crystal  space group  system  functional  remark  ionization energy [eV]  observed
VTeSe4  -  sheet  PBEsol  -  5.00  -
rhombohedral NiCaO3(11-20) surface  R-3c, No. 167  5.3 Å slab  HSE06  -  7.04  -
orthorhombic Zn2Cd3Se2Te3(100) surface  Imm2, No. 44  4.3 Å slab  PBEsol  -  5.25  -
orthorhombic Al2GaPSb2(100) surface  Imm2, No. 44  6.3 Å slab  HSE06  -  5.53  -
orthorhombic ZnSrO2(100) surface  Pnma, No. 62  5.8 Å slab  BEEF-vdW  -  5.33  -
monoclinic Zn2Mg2S3Te(010) surface  Cm, No. 8  10.0 Å slab  PBEsol  -  5.87  -
rhombohedral GeP  R3m, No. 160  atomically thin sheet, 4-layer stack  HSE12  doubtful  5.26  -
orthorhombic Tl2O2ClBr  Pmm2, No. 25  atomically thin sheet, 1-layer  HSE06+D3  doubtful  8.22  -
SrO2  -  (100) film, about 10 Å thick  PBEsol  -  4.04  -
In3Ga2As4Sb  R3m  (11-20) surface, 4.2 Å film  PBEsol  -  5.13  -
rhombohedral OsKF6(11-20) surface  R-3, No. 148  3.8 Å slab  r2SCAN  -  7.76  -
YbBr2  Pnnm  (001) surface, 10.6 Å film  PBEsol  4f levels left out  6.45  -
trigonal Bi2TbLi3(10-10) surface  P-3m1, No. 164  8.0 Å slab  r2SCAN  -  3.66  -
orthorhombic Cu2CaO3(100) surface  Pmmn, No. 59  8.1 Å slab  HSE06  doubtful: this k-mesh is coarse for a metal  4.72  -
monoclinic RuSe2  C2/m, No. 12  atomically thin sheet, 1-layer  rVV10  -  5.26  -
tetragonal Al4GaN5(100) surface  I-4, No. 82  3.5 Å slab  r2SCAN  -  5.68  -
orthorhombic KCsC2(010) surface  Pnma, No. 62  8.8 Å slab  HISS  -  4.52  -
CaSnO3  -  (110) film, about 12 Å thick (on the ordered crystal's own axes)  MS1  -  5.74  -
ZnSr2PAs  -  (100)-oriented film, approximately 14 Å thick, indexed in the unit cell of the ordered structure  r2SCAN  -  3.17  -
Ga5InTe3Se3  -  Se_Te⁰ (site 1 of 3) in a sheet, 36-site supercell  HSE06  -  5.84  -
tetragonal AgBaSeF(100) surface  P4/nmm, No. 129  4.3 Å slab  HSE06  -  4.76  -
orthorhombic Ag2S(001) surface  P212121, No. 19  10.6 Å slab  HSE06  -  5.97  -
tetragonal InSb(100) surface  P42/mnm, No. 136  11.9 Å slab  LDA  -  4.82  InSb (F-43m): ionisation energy = 4.8 eV (sum of gap and electron affinity)
monoclinic ThLi2K2S4(010) surface  C2/m, No. 12  4.1 Å slab  HISS  -  5.69  -